{"formula": "TlBiP₂S₆", "sg": "P2₁", "xc": "r2SCAN meta-GGA", "powder d [pm/V]": 26.8, "largest d with pump and harmonic polarised alike [pm/V]": 59.4, "Miller ratio [pm/V]": 0.154}